Simulation summary

1. ordered Hf0.5Zr0.5O2 (space group P21), Ba_Hf defect, chemically ordered alloy: r2SCAN (remark: this charge state isn't settled) minimum Ba–O interatomic distance in charge state +4 2.45 angstrom, Ba off-site displacement, q = +4 0.60 angstrom, minimum Ba–O interatomic distance in charge state +1 2.44 angstrom, Ba off-site displacement, q = +1 0.43 angstrom, minimum Ba–O interatomic distance in charge state 0 2.45 angstrom, Ba off-site displacement, q = 0 0.46 angstrom